Simulation summary

We ran DFT-PBEsol on sigma-9 (114)[1-10] symmetric tilt grain boundary in bcc Mo containing Ir (areal solute density 1/0.84 nm⁻²) (remark: only its sign in r2SCAN was checked against measurements) and found that its effect of solute on work of separation, per solute atom, Rice-Wang (positive = cohesion-enhancing, negative = embrittling), ground-state solute site on either fracture surface is 0.29 eV.